Calculated properties

Compound & Case & Functional & Remark & log10(k_reverse [s⁻¹]) at 125 °C, incl. ZPE & log10(k_reverse [s⁻¹]) at 400 °C, incl. ZPE \\
\hline
an O vacancy near the interface of amorphous HfO2 on amorphous SiO2 & 1.4 Å into the amorphous SiO2 from interface 2, total charge +1, reaction: H in the O vacancy → the vacancy + H on a nearby anion & HSE06 + transition-state theory with a kT/h prefactor & one path at one site in one model; an end point may not be fully relaxed; may include a change elsewhere in the stack; more than one step, with one saddle converged; not checked against measurements & -13.1 & -2.3 \\
a Si dangling bond (backed by three O) near the interface of SiO2 on Si0.5Ge0.5(001) strained to Si & 3.6 Å into the amorphous SiO2 from interface 2, total charge 0, reaction: Si-F + H2O → Si-OH + HF & r²SCAN + transition-state theory with a kT/h prefactor & one path at one site in one model; the products have a lower arrangement; not checked against measurements & 6.3 & 9.3 \\
near-interface Si dangling bond with three Si back-bonds at HfO2/Si(001) & 0.7 Å into the Si from interface 2, the lower (001) face of Si against HfO2, total charge 0, reaction: Si• + H2S → Si-SH + H & r²SCAN + transition-state theory with a kT/h prefactor & one path at one site in one model; a route with other bond changes is lower; the released atom ends up bonded, not free; not checked against measurements & 1.6 & 6.4 \\